CaZnSbF [P4/nmm]; r²SCAN+SOC (remark: The undoped crystal's own electrons and holes change the coefficient by 10 μV/K or more up to 10¹⁹ per cm³ at 600 K and up to 10¹⁹ at 900 K, and the second set's often at heavier doping and lower temperature too. Those values, of which some even have their sign reversed, hang on the gap, and on giving electrons and holes the same relaxation time. r2SCAN usually makes a gap too narrow. HSE06 gives these bands a gap of 0.76 eV); n<sub>i</sub>(300 K): 9.4e+15 per cm³; n<sub>i</sub>(600 K): 1.1e+18 per cm³; n<sub>i</sub>(900 K): 7e+18 per cm³
Nb<sub>2</sub>Rh<sub>2</sub>InSb (niobium rhodium indium antimonide) [I-42d]; r²SCAN+SOC (remark: The undoped crystal's own electrons and holes change the coefficient by 10 μV/K or more up to 10¹⁸ per cm³ at 600 K and up to 10¹⁹ at 900 K, and the second set's often at heavier doping and lower temperature too. Those values hang on the gap, and on giving electrons and holes the same relaxation time. HSE06 gives these bands a gap of 0.82 eV); n<sub>i</sub>(300 K): 1.4e+15 per cm³; n<sub>i</sub>(600 K): 4.5e+17 per cm³; n<sub>i</sub>(900 K): 4.9e+18 per cm³
Ba<sub>5</sub>Bi<sub>2</sub>OSe [P4/mmm]; HSE06+SOC; n<sub>i</sub>(300 K): 6.6e+14 per cm³; n<sub>i</sub>(600 K): 1.6e+17 per cm³; n<sub>i</sub>(900 K): 1.4e+18 per cm³
ordered CuIn<sub>0.5</sub>Ga<sub>0.5</sub>TeSe [C2]; HSE06+SOC; n<sub>i</sub>(600 K): 2.4e+15 per cm³; n<sub>i</sub>(900 K): 8.6e+16 per cm³
SrB<sub>2</sub>C<sub>2</sub> [I4/mcm]; r²SCAN+SOC (remark: The undoped crystal's own electrons and holes change the coefficient by 10 μV/K or more up to 10¹⁸ per cm³ at 600 K and up to 10¹⁹ at 900 K, and the second set's often at heavier doping and lower temperature too. Those values hang on the gap, and on giving electrons and holes the same relaxation time. r2SCAN usually makes a gap too narrow. HSE06 gives these bands a gap of 0.85 eV); n<sub>i</sub>(300 K): 9.8e+14 per cm³; n<sub>i</sub>(600 K): 6.1e+17 per cm³; n<sub>i</sub>(900 K): 7.3e+18 per cm³
BaLa2ZnS5 [I4/mcm]; r²SCAN+SOC; n<sub>i</sub>(900 K): 9.8e+14 per cm³
ordered CdTe<sub>0.25</sub>Se<sub>0.25</sub>S<sub>0.5</sub> [I-42m]; r²SCAN+SOC (remark: The undoped crystal's own electrons and holes change the coefficient by 10 μV/K or more up to 10¹⁸ per cm³ at 900 K, and the second set's often at heavier doping and lower temperature too. Those values hang on the gap, and on giving electrons and holes the same relaxation time. r2SCAN usually makes a gap too narrow. HSE06 gives these bands a gap of 1.44 eV); n<sub>i</sub>(600 K): 8.4e+14 per cm³; n<sub>i</sub>(900 K): 4.9e+16 per cm³
Ag<sub>2</sub>SnSe<sub>2</sub>S [Cmc2<sub>1</sub>]; r²SCAN+SOC (remark: The undoped crystal's own electrons and holes change the coefficient by 10 μV/K or more up to 10¹⁸ per cm³ at 300 K, up to 10¹⁹ at 600 K and up to 10²⁰ at 900 K, and the second set's often at heavier doping and lower temperature too. Those values, of which some even have their sign reversed, hang on the gap, and on giving electrons and holes the same relaxation time. r2SCAN usually makes a gap too narrow. HSE06 gives these bands a gap of 0.80 eV); n<sub>i</sub>(300 K): 4.9e+16 per cm³; n<sub>i</sub>(600 K): 1.6e+18 per cm³; n<sub>i</sub>(900 K): 7.3e+18 per cm³
In<sub>3</sub>AsP<sub>2</sub> [Cc]; HSE06+SOC; n<sub>i</sub>(600 K): 4.3e+14 per cm³; n<sub>i</sub>(900 K): 2.5e+16 per cm³
LiAgV<sub>2</sub>O<sub>4</sub>F<sub>4</sub> [P2/c]; r²SCAN+SOC (remark: The holes are so heavy that they may hop rather than move in bands, which the calculation assumes); n<sub>i</sub>(900 K): 2.5e+16 per cm³
CsAg<sub>3</sub>Se<sub>2</sub> (cesium silver selenide) [C2/m]; HSE06+SOC; n<sub>i</sub>(600 K): 3.8e+15 per cm³; n<sub>i</sub>(900 K): 1.6e+17 per cm³
kesterite copper zinc germanium sulfide; r²SCAN+SOC (remark: The undoped crystal's own electrons and holes change the coefficient by 10 μV/K or more up to 10¹⁸ per cm³ at 900 K, and the second set's often at heavier doping and lower temperature too. Those values hang on the gap, and on giving electrons and holes the same relaxation time. r2SCAN usually makes a gap too narrow. HSE06 gives these bands a gap of 1.91 eV); n<sub>i</sub>(600 K): 2.4e+15 per cm³; n<sub>i</sub>(900 K): 1.8e+17 per cm³
InMo3Te3 [P63/m]; r²SCAN+SOC (remark: The undoped crystal's own electrons and holes change the coefficient by 10 μV/K or more up to 10²⁰ per cm³ at 300 K, up to 10²⁰ at 600 K and up to 10²⁰ at 900 K, and the second set's often at heavier doping and lower temperature too. Those values, of which some even have their sign reversed, hang on the overlap, and on giving electrons and holes the same relaxation time. r2SCAN can close a real gap); n<sub>i</sub>(300 K): 5.5e+19 per cm³; n<sub>i</sub>(600 K): 9.4e+19 per cm³; n<sub>i</sub>(900 K): 1.6e+20 per cm³
WSe<sub>2</sub> (tungsten selenide) [P-6m2]; r²SCAN+SOC (remark: The undoped crystal's own electrons and holes change the coefficient by 10 μV/K or more up to 10¹⁸ per cm³ at 900 K, and the second set's often at heavier doping and lower temperature too. Those values hang on the gap, and on giving electrons and holes the same relaxation time. r2SCAN usually makes a gap too narrow. HSE06 gives these bands a gap of 1.46 eV); n<sub>i</sub>(600 K): 2e+15 per cm³; n<sub>i</sub>(900 K): 1.7e+17 per cm³
BaIrP (barium iridium phosphide) [P2<sub>1</sub>3]; r²SCAN+SOC (remark: The undoped crystal's own electrons and holes change the coefficient by 10 μV/K or more up to 10²¹ per cm³ at 300 K, up to 10²¹ at 600 K and up to 10²¹ at 900 K, and the second set's often at heavier doping and lower temperature too. Those values, of which some even have their sign reversed, hang on the overlap, and on giving electrons and holes the same relaxation time. r2SCAN can close a real gap. HSE06 gives these bands no gap); n<sub>i</sub>(300 K): 1.2e+21 per cm³; n<sub>i</sub>(600 K): 1.2e+21 per cm³; n<sub>i</sub>(900 K): 1.3e+21 per cm³
LiErGe [P-62m]; r²SCAN+SOC (remark: The undoped crystal's own electrons and holes change the coefficient by 10 μV/K or more up to 10²⁰ per cm³ at 300 K, up to 10²⁰ at 600 K and up to 10²¹ at 900 K, and the second set's often at heavier doping and lower temperature too. Those values, of which some even have their sign reversed, hang on the overlap, and on giving electrons and holes the same relaxation time. r2SCAN can close a real gap. In the DFT code and without spin-orbit coupling, HSE06 gives these bands no gap); n<sub>i</sub>(300 K): 5.2e+19 per cm³; n<sub>i</sub>(600 K): 9e+19 per cm³; n<sub>i</sub>(900 K): 1.5e+20 per cm³